{"compound": "Na2AgAsS4", "space_group": "I-4", "system": "neutral Na-on-Ag antisite, 32-atom cell, from the pure elements", "method": "WC", "remark": "doubtful: it includes the strain energy of another functional's geometry", "formation energy [eV]": -2.0}
{"compound": "triclinic BaMg9Al3", "space_group": "P-1, no. 2", "system": "V_Al× center (next to 2 Al and 8 Mg), 26-atom cell, μ_i = μ_i(pure element)", "method": "PBEsol", "remark": "doubtful", "formation energy [eV]": 0.8}